DFT results

According to GGA-PBEsol, Li7Au2 in No. 162 (remark: without LO-TO splitting) has a highest zone-center phonon of 403 cm-1.

According to revTPSS, Hf2NbGe2 in No. 127 has a density of states within about 0.2 eV of the Fermi level of 0.455 states/eV per atom.

At the MACE-MPA-0 (machine-learned potential) level, CdSnSi2O7 in No. 5 shows a bulk modulus of 146 GPa.

At the HSEsol level, CoSc2O in No. 166 shows a density of states within about 0.2 eV of the Fermi level of 0.448 states/eV per atom and a mean Fermi velocity of 4.598 10⁵ m/s.

At the rev-vdW-DF2 level, InAlSb2 in R3m (-1% biaxial strain in the (0001) plane) shows an energy relative to the unstrained cell of 1.925 meV/atom and a mean in-plane stress, positive in tension of -0.942 GPa.

At the GGA-PBEsol level, AgBSe2 in No. 122 (remark: without LO-TO splitting) shows a highest zone-center phonon of 580 cm-1.

At the HISS level, CoC4N2H4Br2 in No. 65 (same cell size and shape as CoC4N2H4Cl2) shows a magnetic moment of 0.1 μB/atom.

According to HSE06+BSE, silica in No. 40 has a binding energy of the lowest direct exciton of 1.481 eV, a reflectance at 589 nm of 4.206 % and a refractive index at 589 nm of 1.516. When SiO2 (amorphous) is measured, the refractive index is 1.46 (infrared). When SiO2 (α-quartz, P3121) is measured, the exciton binding energy is 0.6 eV (single crystal, approximate, absorption edge minus first exciton peak).